Computed values

r2SCAN-D4//ωB97X-D3(BJ) gives F atom loss from gaseous CF3CHFCHF2 to form CF3CHFCHF (parent molecule: 1,1,1,2,3,3-hexafluoropropane) (remark: not checked against measurements) a bond dissociation energy at 0 K of 4.81 eV. HSE06 on r2SCAN+rVV10 geometries predicts that monoclinic (P21/c) Hf0.5Zr0.5O2 with Y on 3.12% of the cation sites and Ta on 3.12% of the cation sites (stress-free, one quasi-random Hf15Zr15YTaO64 cell) (remark: not checked against measurements) has a HOMO energy relative to the polar Pca2_1 phase, anion-aligned of 0.01 eV and a CBM relative to the polar Pca21 phase's CBM, anion-aligned of -0.11 eV. DFT (r2SCAN) predicts that a Ga atom (bonded to 4 O; 3.42 Å from the defect) at an O vacancy (charge +2; the missing O was bonded to 1 In and 3 Zn; nearest metals Zn at 2.4 Å, Zn at 2.4 Å, Zn at 2.4 Å, In at 2.6 Å and Zn at 3.1 Å) in amorphous In-Ga-Zn oxide (In:Ga:Zn = 1:1:4) (remark: such values missed their lab check; a learned potential made the glass; includes a lasting rearrangement of the glass) has a C_Q(⁷¹Ga) of 15.7 MHz and an electric field gradient asymmetry parameter of 0.15. DFT (PBEsol) predicts that Pca2_1 ZrO2:(Al,Ga) with 3.12% Al and 3.12% Ga on the cation sublattice and 1.56% charge-compensating V_O on the O sublattice (σ = 0, Zr30AlGaO63 SQS (one configuration), lowest path found for P reversal of 32 f.u., no constraint on the path) (remark: not checked against measurements) has an activation barrier for ferroelectric switching of 25.4 meV per formula unit. rev-vdW-DF2 gives the reaction H2* + I* → HI* + H* on Mo(111) (remark: not checked against measurements) a ΔE_rxn (species adsorbed separately) of 1.52 eV. PBEsol ΔSCF on r2SCAN+rVV10 geometries predicts that a C atom (in C3H5O2; bonded to 3 H and C) of reacted EtCOOH (split into C3H5O2 (on Al) and H (on O)) on clean α-Al2O3(0001) slab (coverage 0.73 × 10¹⁴ cm⁻²) (remark: not checked against measurements; other products may be lower) has a core-level C 1s binding-energy shift (relative to C bonded to 3 H and C in gaseous EtCOOH) of -0.62 eV. r2SCAN+rVV10 gives the β-Si3N4(0001) surface bearing 6.0 NH2 and 6.0 NH per nm², with adsorbed CH4 (molecularly adsorbed at 0.67 per nm²) (remark: not checked against measurements) an adsorption energy (negative if bound) of -0.15 eV. DFT (r2SCAN) predicts that Ru_Mo substitutional defect in amorphous MoN (unweighted average over sites) (remark: a learned potential made the glass) has a net atomic charge of Ru from Bader analysis of 0.60 e, a volume of the Bader basin of Ru of 13.5 Å³, an atomic magnetic moment of Ru of 0.0 μ_B and a separation of the ruthenium atom from its closest neighbor of 2.05 Å. RPBE//rev-vdW-DF2 predicts that the reaction IrF6(g) + 4/5 Si2H6(g) → IrSi(s) + 3/5 SiHF3(g) + 21/5 HF(g) (remark: this method missed its lab check, putting depositions too far uphill) has a ΔE_elec of reaction of -9.50 eV, a reaction free energy at 200 °C with each gas at 1 bar of -11.20 eV, a reaction free energy at 300 °C with each gas at 1 bar of -11.59 eV and a reaction free energy at 400 °C with each gas at 1 bar of -11.98 eV. r2SCAN+rVV10 gives the reaction O-H* + Ge2H6 → O-GeH3* + GeH4 on amorphous Si2N2O with 1.7 NH2, 3.4 OH and 3.4 NH per nm² (1.18 nm² cell) (remark: this method missed its lab check on barriers; a lower path may exist; its edge-sharing tetrahedra may be unusually reactive; one patch of a glass that a learned potential made; the saddle may be that of another motion; the slab has a lower form) an activation barrier from the adsorbed state of 1.76 eV and a transition-state energy referenced to the reactants at infinite separation of 1.29 eV. DD-PBE0 predicts that hydrogen interstitial (H_i) in a-In-Ga-Zn-O with In:Ga:Zn = 1:4:1 (structure 8, 174 atoms per cell, EF = EC, μ = ½E(H2)) (remark: a learned potential made the glass; the activation energy is too high, to judge by measurements) has a sum of the lowest formation energy and the long-range migration barrier, charge +1 of 1.39 eV. PBE0-D3(BJ)//ωB97X-D3(BJ) predicts that the dipolar dissociation (DD) channel e⁻ + PtO(OH) → [OH]⁻ + [PtO]⁺ + e⁻ (gas phase) (remark: not checked against measurements) has a thermochemical threshold at 0 K of 11.56 eV. transition-state theory on optB88-vdW//r2SCAN+rVV10 predicts that the reaction SiH2Cl2 → SiH2Cl* + Cl* on bare Ge(100), with buckled dimers (p(2×2)) (1.28 nm² cell, gas at 10 Pa) (remark: r2SCAN+rVV10 missed its lab check on sticking probabilities; a by-product's leaving isn't counted; a lower path may exist; the product can fall back, so it assumes a further step that takes 1 s) has a log10 of the net turnover frequency in s⁻¹ at 150 °C, neglecting competing reactions of 0.8, a log10 of the net turnover frequency in s⁻¹ at 250 °C, neglecting competing reactions of -0.6, a log10 of the net turnover frequency in s⁻¹ at 350 °C, neglecting competing reactions of -2.3 and a log10 of the net turnover frequency in s⁻¹ at 450 °C, neglecting competing reactions of -3.6. HSE06 ΔSCF on r2SCAN+rVV10 geometries gives a C atom (bonded to 2 H, C and Ga, and to Hf of the surface) of intact adsorbed GaEt3 on hydroxylated (-111) face of monoclinic-phase HfO2 bearing 2.3 terminal and 2.3 bridging OH groups per square nanometer (coverage 0.76 × 10¹⁴ cm⁻²) (remark: its lab check passed, but had no case like this) a C 1s core-electron binding energy (CEBE) from the adsorbate-free substrate's vacuum level on a scale anchored to one measured line of 288.32 eV. DFT (r2SCAN) predicts that Ru interstitial in a-SiOCN with 11% H (ground-state site in each structural model, averaged over models) (remark: not checked against measurements; the glass is a bond-switching model; inside a band) has a (3+/2+) triple donor level above the valence band of -0.78 eV. DFT (r2SCAN) gives an O atom (bonded to 2 In and 1 Ga; 3.45 Å from the defect) at interstitial H (charge -1; as a hydroxyl; nearest metals Zn at 2.5 Å, In at 2.7 Å, In at 2.7 Å, In at 2.9 Å and Ga at 3.1 Å) in amorphous In-Ga-Zn-O (In:Ga:Zn = 4:2:3) (remark: such values missed their lab check; a learned potential made the glass; it may ionize in a larger cell; metals trap two of the electrons, and in HSE06 such forms are almost never as stable as charge +1) a ¹⁷O C_Q of 4.91 MHz and an electric field gradient asymmetry parameter of 0.29. DFT (r2SCAN) gives an O atom (bonded to 3 Zn; 4.00 Å from the defect) at an O vacancy holding two H (charge +2; as one H on metal and a hydroxyl; the missing O was bonded to 1 In and 3 Zn; nearest metals Zn at 1.7 Å, Zn at 2.2 Å, Zn at 2.2 Å, In at 2.5 Å and Zn at 3.0 Å) in amorphous In-Ga-Zn-O (In:Ga:Zn = 2:1:3) (remark: not checked against measurements; a learned potential made the glass; without the cell's charged background, about 0.2 eV higher per unit of positive charge; with the core hole its sign may differ) an initial-state O 1s core-level binding energy shift relative to the O average in the defect-free film of -0.18 eV and an initial-state contribution to the O 1s binding energy shift, referenced to the same atom with no defect present of -0.03 eV. DFT (r2SCAN) predicts that LiNbO3 [R3c] (LiNbO3-type structure, in tension along [10-10], other stresses relaxed) has a lateral strain in the [-12-10] direction at 1% elongation of -0.3 %, a lateral strain in the [-12-10] direction at 2.5% elongation of -0.6 %, a lateral strain in the [-12-10] direction at 5% elongation of -1.1 %, a lateral strain in the [-12-10] direction at 7.5% elongation of -1.5 %, a lateral strain in the [-12-10] direction at 8.8% elongation of -1.6 % and a lateral strain in the [-12-10] direction at 10% elongation of -1.5 %. DFT (r2SCAN) predicts that Sn substituting for Si (Sn_Si) in MnP-type NiSi [#62] (remark: not checked against measurements) has a defect relaxation volume of 9.8 Å³, a formation energy sensitivity to equibiaxial tensile strain in the (001) plane, ∂E_form/∂ε of -134 meV/% and a dE_f/dε (uniaxial stress ∥ [100], tensile ε > 0) of -43 meV/%. DFT (r2SCAN) predicts that an O atom (bonded to 2 In and 1 Ga; 2.73 Å from the defect) at interstitial H (charge -1; as H on metal; nearest metals In at 1.9 Å, In at 2.0 Å, Ga at 3.2 Å, Ga at 3.3 Å and Ga at 3.4 Å) in amorphous InGaZnO4 (remark: not checked against measurements; a learned potential made the glass; usually not the lowest form at this charge; includes a lasting rearrangement of the glass; without the cell's charged background, about 0.2 eV higher per unit of positive charge; with the core hole its sign may differ) has an initial-state O 1s core-level binding energy shift relative to the O average in the defect-free film of 0.05 eV and an initial-state contribution to the O 1s binding energy shift, referenced to the same atom with no defect present of -0.14 eV. harmonic transition-state theory on RPBE//rev-vdW-DF2 gives SiI2OC(CH3)(CHC(CH3)(O))* → SiIOC(CH3)(CHC(CH3)(O))* + I* on the Si-terminated PtSi(011) surface (b < a < c) a log10(kf/s⁻¹) at 200 °C of 10.6, a log10(kf/s⁻¹) at 300 °C of 11.0, a log10(kf/s⁻¹) at 400 °C of 11.3 and a lg(k_rev/s⁻¹) at 300 °C, site-normalised, unit coverages of 6.1. DFT (PBEsol) gives SrTiO3 (perovskite, 4 f.u.) with 1 La-for-Sr and 1 Na-for-Sr substitutions (lowest-energy configuration found, zero stress, space group P1, pseudocubic axes with a ≤ b ≤ c) (remark: the same calculation in r2SCAN+rVV10 missed its lab check; functionals disagree on how polar it is; the soft mode is very sensitive to the pseudopotentials; the cell is polar, so this may be a frozen ferroelectric's response; omits the quantum motion that keeps real SrTiO3 non-polar) a frequency of the a-polarised soft phonon of 53 cm^-1, a soft-mode frequency (E ∥ b) of 34 cm^-1, a soft TO mode frequency for E ∥ c of 53 cm^-1, a relative contribution of the soft mode to the lattice dielectric constant along a of 0.15, a soft-mode share of the b-axis lattice permittivity of 0.82 and a relative contribution of the soft mode to the lattice dielectric constant along c of 0.19. B2GP-PLYP-D3(BJ)//ωB97X-D3(BJ) predicts that bond scission in a free Zr(NH2)2 molecule to form Zr(NH2) and NH2 (remark: not checked against measurements; a ground state's spin is unsure; spin-contaminated) has a bond dissociation energy at 0 K of 4.27 eV. hybrid DFT (HSE06) gives interstitial Pd in wurtzite AlN [P63mc] (in the lowest form on its migration path) (remark: not checked against measurements) a minimum principal component of the elastic dipole tensor for q = 0 (positive = expansive) of 20.0 eV, an intermediate eigenvalue of the elastic dipole tensor in charge state 0 (positive for lattice expansion) of 21.3 eV and an elastic dipole tensor, max. principal value (q = 0, > 0 for expansion) of 25.7 eV. transition-state theory on optB88-vdW//r2SCAN+rVV10 gives the reaction Ru(EtCp)(dmpd) → Ru(EtCp)* + dmpd* (Ru(EtCp)(dmpd) = (2,4-dimethylpentadienyl)(ethylcyclopentadienyl)ruthenium) at a full inhibitor layer of aniline (bound by aniline → C6H6N* + ½ H2; 4.5 per nm²) on clean TiN(100) (cell footprint 1.78 nm², gas pressure set to 10 Pa) (remark: not checked against measurements; a surface atom is drawn up, over an unknown barrier; from a constrained structure, not a true saddle; its electronic state is in doubt; the final products' energy is unknown; with estimated vibrations) a log10 of the net turnover frequency in s⁻¹ at 150 °C, neglecting competing reactions of -69.9, a log10 of the net turnover frequency in s⁻¹ at 250 °C, neglecting competing reactions of -56.8 and a log10 of the net turnover frequency in s⁻¹ at 350 °C, neglecting competing reactions of -47.9. r2SCAN+rVV10 gives vacancy-compensated Co-doped Pca2₁ ZrO2, Co on 3.12% of cation sites and vacancies on 1.56% of O sites (stress-free, one Zr31CoO63 SQS, homogeneous ferroelectric reversal, oxygen shifting across the cation planes via the Pbcm phase) (remark: this method missed its lab check; real films switch at far lower fields) an intrinsic coercive field from the maximum slope of the switching path, forward of 13.4 MV/cm and a backward-switching intrinsic Ec, from the steepest gradient of the energy–polarization path of 13.4 MV/cm. RPBE//rev-vdW-DF2 gives the bond scission of adsorbed CH3C(CH2)O that gives CH3C(CH)O* and H* on copper (111) (remark: not checked against measurements) a ΔE_rxn (species adsorbed separately) of 0.27 eV. CCSD(T)//ωB97X-D3(BJ) predicts that the HfF2(OH)⁺ + OH + 2e⁻ channel in electron ionization of gas-phase HfF2(OH)2 (remark: not checked against measurements) has a thermochemical threshold at 0 K of 13.22 eV. ωB97M-V//ωB97X-D3(BJ) predicts that the electron-impact fragmentation of AlCl2(AsH3) gas into the anion AlCl2⁻ and the cation AsH3⁺ (remark: not checked against measurements) has a thermochemical threshold at 0 K of 7.64 eV. hybrid DFT (HSE06) gives an adatom of K on free-standing monolayer 2H-WS2 (remark: such sites, shapes and spins missed their lab check) a N_↑ − N_↓ (q = +1) of 0.0 μ_B, a minimum K–S distance for defect charge +1 of 3.25 Å, an elevation of the potassium atom above the sheet's outer plane of atoms with charge +1 of 2.67 Å and a Bader partial charge on the K atom, cell charge +1 of 0.93 e. DFT (r2SCAN) predicts that an O atom (bonded to 4 In; 2.64 Å from the defect) at interstitial H (charge -1; as H on metal; nearest metals In at 1.9 Å, In at 2.0 Å, In at 2.7 Å, In at 2.9 Å and In at 3.4 Å) in amorphous In-Zn oxide (In:Zn = 5:1) (remark: not checked against measurements; a learned potential made the glass; usually not the lowest form at this charge; includes a lasting rearrangement of the glass; without the cell's charged background, about 0.2 eV higher per unit of positive charge; with the core hole its sign may differ) has an initial-state O 1s core-level binding energy shift relative to the O average in the defect-free film of -0.14 eV and an initial-state contribution to the O 1s binding energy shift, referenced to the same atom with no defect present of -0.20 eV. B2GP-PLYP-D3(BJ)//ωB97X-D3(BJ) gives the Zr(NH2)2⁺ + NH2 + 2e⁻ channel in electron ionization of gas-phase Zr(NH2)3 (remark: not checked against measurements) a thermochemical threshold at 0 K of 10.47 eV.